Compound, System, Method, Remark, Result
the aqueous cleavage of the Si-N bond of Si(NHSiH3)3-NH2 (a cluster model of silicon nitride) by water (helped by NH3), "3 further explicit waters, etchant at 1 mol/L, associative path", ωB97M-V/SMD//B3LYP-D4, this method missed its lab check; ωB97M-V's Si-N barriers are far below those from measured etch rates, "ΔG‡ at 25 °C (maximum rise in G from the reactants or any prior minimum) 68.4 kJ/mol; log10(k_Eyring/s⁻¹) per bond at 25 °C with 1 mol/L etchant 0.8; log10 of the bimolecular Eyring rate constant per bond (L mol⁻¹ s⁻¹, 25 °C, dilute limit) 0.8"
*SiH3N(C(CH3)(NCH3))(CH3) → *Me-amd + *SiH3 over Ir(111), "Me-amd: N,N'-dimethylacetamidinate", RPBE//rev-vdW-DF2, "it probably has a faster way to split; only an estimate, as no saddle converged; a reactant or product has no intact minimum", "transition-state level on the energy profile, with the gas-phase reactant as zero 0.20 eV"
non-crystalline HfO2 with 6.7 surface OH groups per square nanometer, "1-hexyne adsorbed, 1.19 nm² surface unit cell", ωB97M-V//r²SCAN+rVV10, not checked against measurements; one patch of a glass that a learned potential made, non-dissociative adsorption energy (negative if bound) -1.05 eV
Si–Br bond-breaking reaction in water between NH3 and the Si(SiH3)3–Br cluster model of halogen-etched Si, "3 extra explicit H2O, [etchant] = 1 M, associative pathway", PBE0-D3(BJ)/SMD//B3LYP-D4, this method missed its lab check, ΔG‡ at 25 °C (maximum rise in G from the reactants or any prior minimum) 47.5 kJ/mol; log10(k_Eyring/s⁻¹) per bond at 25 °C with 1 mol/L etchant 4.5
low-density amorphous InGaZnO4 (5.53 g/cm³), "O atom (neighbours Ga at 1.87 Å (which has 4 O), Zn at 2.01 Å (4 O), In at 2.20 Å (5 O); 3.89 Å from the defect) at an O vacancy holding one H (charge -1; as H on metal; the missing O was bonded to 3 In and 1 Ga; nearest metals Ga at 2.0 Å, In at 2.2 Å, In at 2.3 Å, In at 2.7 Å and In at 3.0 Å)", HSE06 ΔSCF on r²SCAN geometries, "not checked against measurements; a learned potential made the glass; metals trap two of the electrons, and in HSE06 such forms are almost never as stable as charge +1; without the cell's charged background, about 0.2 eV higher per unit of positive charge", XPS chemical shift ΔE_b of the O 1s level relative to its mean in the defect-free film -0.16 eV
freestanding single-vacancy graphene (one C removed) with one Si atom on it, -, transition-state theory on rev-vdW-DF2 on r²SCAN+rVV10 geometries, "not checked against measurements; only between two bound sites, not for getting free; rough, by a factor of ten or more; no tunnelling", "base-10 logarithm of the through-sheet barrier-crossing rate in s⁻¹ (from the landing position, 25 °C) -3.9; base-10 logarithm of the through-sheet barrier-crossing rate in s⁻¹ (from the landing position, 400 °C) 5.4"
Al2O3 on Ga-terminated GaAs(001), As atom (bonded to 4 Ga at 2.45 to 2.46 Å; 7.6 Å into the GaAs from the interface) in a stack, HSE06 ΔSCF, atoms' shifts narrowly missed their lab check; one small model of the interface, core-level shift (CLS) of As 3d from its mean binding energy at interior sites of the GaAs -0.01 eV
amorphous SiO2 with 4.1 OH per nm², "C atom (in C12H33HfN4; bonded to 2 H, N and C; C-N 1.48 Å, C-C 1.52 Å) of reacted Hf(NEtMe)4 (turned into C12H33HfN4 (with H from the slab, on O)), coverage 0.69 per nm²", r²SCAN ΔSCF on r²SCAN+rVV10 geometries, "not checked against measurements; one small patch, and a learned potential made the glass; the surface is metastable, as it has a lower form; other products may be lower", "C 1s binding energy shift relative to C bonded to 2 H, N and C in gas-phase Hf(NEtMe)4 0.03 eV; initial-state part of the C 1s shift (relative to C bonded to 2 H, N and C in gaseous Hf(NEtMe)4) 0.60 eV; final-state (screening) part of the C 1s shift (relative to C bonded to 2 H, N and C in gaseous Hf(NEtMe)4) -0.57 eV"
wurtzite GaN with Lu on 33.3% of the cation sites, "stress-free, one quasi-random Ga32Lu16N48 cell", DFT (LDA), not checked against measurements, "ε_11^S (static, ⊥ c) 10.71; static dielectric tensor component ε_33 at fixed strain 13.19"
gaseous MoMeCl⁺, cation of: chloro(methyl)molybdenum, ωB97M-V//ωB97X-D3(BJ), -, ground-state 2S + 1 value 4
B1-phase AlN with La occupying 8.33% of cation sites, "relaxed lattice parameters and positions (zero stress), one Al44La4N48 SQS, no configurational averaging", DFT-PBEsol, the same calculation in r2SCAN+rVV10 missed its lab check, "energy difference from the wurtzite phase, E − E_wurtzite 307.5 meV per formula unit"
gas-phase reaction Hf(CH3)2Cp2 + cyclo[NHSiH2NHSiH2] → Hf(NHSiH2NHSiH2CH3)(CH3)Cp2, second reactant: a molecular model of a silazane ring of two Si; surface modeled: silicon nitride, transition-state theory with Eckart tunneling on PBE0-D3(BJ)//ωB97X-D3(BJ), not checked against measurements; a structure keeps a stray imaginary mode, log10 of the high-pressure-limit rate constant (cm³ molecule⁻¹ s⁻¹) at 100 °C -24.1; log10 of the high-pressure-limit rate constant (cm³ molecule⁻¹ s⁻¹) at 200 °C -22.6; log10 of the high-pressure-limit rate constant (cm³ molecule⁻¹ s⁻¹) at 300 °C -21.7; log10 of the high-pressure-limit rate constant (cm³ molecule⁻¹ s⁻¹) at 400 °C -21.0
SiCl2 adsorbed on Si-terminated IrSi(011) (axes b < a < c), -, r²SCAN+rVV10//rev-vdW-DF2, "the same calculation in rev-vdW-DF2 missed its lab check on binding energies; some starts fell apart, so it may be short-lived", "ΔG_ads (harmonic approximation, 200 °C, 10 Pa) -2.22 eV; ΔG_ads (harmonic approximation, 300 °C, 10 Pa) -1.96 eV; ΔG_ads (harmonic approximation, 400 °C, 10 Pa) -1.70 eV"
an isolated pair of neutral Mn and Br atoms, lowest electronic state found, scalar-relativistic r²SCAN, -, energy of the HOMO with the atoms 0.6 Å apart -4.37 eV; energy of the HOMO with the atoms 0.7 Å apart -4.48 eV; energy of the HOMO with the atoms 0.8 Å apart -4.81 eV; energy of the HOMO with the atoms 0.9 Å apart -4.56 eV; energy of the HOMO with the atoms 1 Å apart -4.64 eV; energy of the HOMO with the atoms 1.1 Å apart -4.92 eV
clean (100) facet of the cubic polymorph of TaN (distorted structure), "surface Ta atom (bonded to 5 N, and to O of the adsorbate; 0.1 Å below the adsorbate-free surface's top heavy atom) beside reacted N2O (split into N2 (on Ta) and O (on Ta)), areal coverage of 0.65 per square nanometer", r²SCAN ΔSCF on r²SCAN+rVV10 geometries, "its lab check passed, but had no case like this; the thin slab distorts; the surface is metastable, as it has a lower form; the slab is probably too thin, so it may be 0.4 eV off; other products may be lower", Ta 4f7/2 binding energy shift relative to the substrate peak 0.65 eV; initial-state component of the Ta 4f7/2 binding energy shift with respect to the substrate line 0.07 eV; final-state relaxation term in BE(Ta 4f7/2) − BE(substrate Ta 4f7/2) 0.58 eV
clean (0001) surface of ruthenium in comparison with amorphous HfO2 bearing 6.7 OH per square nanometer, "initial uptake of (cyclopentadienyl)tris(dimethylamido)hafnium after the inhibitor diethyl sulfide (100 Pa; a layer with a one-molecule gap in each cell wherever it stays), precursor pressure of 10 Pa", transition-state theory on rev-vdW-DF2//r²SCAN+rVV10 (no better than guessing on published processes), "this method missed its lab check on sticking probabilities; first steps on ideal surfaces, not a film's selectivity; one patch of a glass that a learned potential made; this approach missed its lab check on selectivity; uptake on Ru(0001) is rough", log10(R_Ru(0001)/R_HfO2) for uptake at 150 °C -0.8; log10(R_Ru(0001)/R_HfO2) for uptake at 250 °C -2.7; log10(R_Ru(0001)/R_HfO2) for uptake at 350 °C -3.7